First-principles data

DFT (PBEsol) run on Cr₂Co₂NiPt₃ (space group Fmmm, No. 69) (remark: doubtful) finished: Ni–neighbour distance averaged over the 12 closest atoms = 2.616 Å
DFT (r2SCAN) run on Cu2NiIn (space group Cmcm) finished: Ni–neighbour distance averaged over the 12 closest atoms = 2.656 Å
DFT (PBEsol) run on MnPd₄CuNi₃ (space group Fmm2, No. 42) finished: Ni–neighbour distance averaged over the 12 closest atoms = 2.601 Å
DFT (PBEsol) run on Fe2Co5NiPd4 (space group Cm) finished: Ni–neighbour distance averaged over the 12 closest atoms = 2.556 Å, Pd–neighbour distance averaged over the 12 closest atoms = 2.596 Å
DFT (r2SCAN) run on TaMnNi₃Rh₃ (space group Amm2, No. 38) finished: Ni–neighbour distance averaged over the 12 closest atoms = 2.637 Å
DFT (r2SCAN) run on NiPd3Cu2Sn2 (space group Pmmm) finished: Ni–neighbour distance averaged over the 12 closest atoms = 2.752 Å
DFT (PBEsol) run on Mn₂FeNi₂ (space group C2/m, No. 12) finished: Ni–neighbour distance averaged over the 12 closest atoms = 2.475 Å
DFT (PBEsol) run on Fe₃Co₆Ni₂Pd₄ (space group Cm, No. 8) finished: Ni–neighbour distance averaged over the 12 closest atoms = 2.563 Å, Pd–neighbour distance averaged over the 12 closest atoms = 2.576 Å
DFT (PBEsol) run on Co₂Ni₅Pd (space group Pm, No. 6) finished: Ni–neighbour distance averaged over the 12 closest atoms = 2.492 Å, Pd–neighbour distance averaged over the 12 closest atoms = 2.526 Å
DFT (r2SCAN) run on RuCo₂Ni₃Cu₂ (space group C2/m, No. 12) finished: Ni–neighbour distance averaged over the 12 closest atoms = 2.533 Å, Co–neighbour distance averaged over the 12 closest atoms = 2.533 Å
DFT (r2SCAN) run on MnCo₂Ni₂Pt₃ (space group Cm, No. 8) finished: Ni–neighbour distance averaged over the 12 closest atoms = 2.636 Å, Pt–neighbour distance averaged over the 12 closest atoms = 2.655 Å
DFT (r2SCAN) run on Ta2Ni3PdAu2 (space group C222) finished: Ni–neighbour distance averaged over the 12 closest atoms = 2.723 Å
DFT (PBEsol) run on Ru3Co3CuNi (space group Pmm2) finished: Ni–neighbour distance averaged over the 12 closest atoms = 2.550 Å
DFT (r2SCAN) run on Ni₇PtAl₄ (space group Pm, No. 6) finished: Ni–neighbour distance averaged over the 12 closest atoms = 2.558 Å, Pt–neighbour distance averaged over the 12 closest atoms = 2.595 Å
DFT (r2SCAN) run on Rh₂₁Ni₂Pt (space group Immm, No. 71) finished: Ni–neighbour distance averaged over the 12 closest atoms = 2.665 Å
DFT (PBEsol) run on Mn3Fe6Co2Ni4 (space group P-1) (remark: doubtful) finished: Ni–neighbour distance averaged over the 12 closest atoms = 2.451 Å
DFT (r2SCAN) run on Co4Ni3Pt3 (space group Cmmm) finished: Ni–neighbour distance averaged over the 12 closest atoms = 2.599 Å
DFT (r2SCAN) run on Ti6Co2NiPd3 (space group Cmmm) finished: Ni–neighbour distance averaged over the 12 closest atoms = 2.650 Å
DFT (r2SCAN) run on Ni₂Pt₂TiSi₃ (space group P2, No. 3) finished: Ni–neighbour distance averaged over the 12 closest atoms = 2.662 Å, Pt–neighbour distance averaged over the 12 closest atoms = 2.671 Å
DFT (PBEsol) run on Fe2PtCoNi5 (space group Cm) finished: Ni–neighbour distance averaged over the 12 closest atoms = 2.504 Å, Co–neighbour distance averaged over the 12 closest atoms = 2.491 Å
DFT (r2SCAN) run on V2CoNi3 (space group C2) finished: Ni–neighbour distance averaged over the 12 closest atoms = 2.504 Å, Co–neighbour distance averaged over the 12 closest atoms = 2.502 Å